Within r²SCAN, orthorhombic LiIn2Ga4 (120) [Fmmm] is found to have a work function of 4.0 eV.